Computed values

When an isolated pair of neutral H and Cr atoms (lowest electronic state found, head-on collision, by centre-of-mass energy) is calculated with scalar-relativistic r²SCAN (remark: not checked against measurements), the r_min(E = 1 eV) is 1.115 Å, the r_min(E = 3 eV) is 1.023 Å, the r_min(E = 10 eV) is 0.845 Å, the r_min(E = 30 eV) is 0.639 Å, the r_min(E = 100 eV) is 0.4344 Å and the r_min(E = 300 eV) is 0.2819 Å.
We ran scalar-relativistic ωB97M-V on the osmium–gold neutral-atom pair in isolation (lowest electronic state found, head-on collision, vs. center-of-mass energy) (remark: not checked against measurements; lacks spin-orbit coupling, which matters here) and found that its r_min(E = 1 eV) is 2.044 Å, its r_min(E = 3 eV) is 1.937 Å, its r_min(E = 10 eV) is 1.747 Å, its r_min(E = 30 eV) is 1.518 Å and its r_min(E = 100 eV) is 1.251 Å.